Simulation summary

P at the Σ11 (113)[1-10] symmetric tilt grain boundary in fcc Ir, 1.17 solute atoms per nm² | PBEsol (remark: the same calculation in r2SCAN missed its lab check) | segregation energy from its most stable site in bulk Ir (negative if bound) (most stable site): -0.98 eV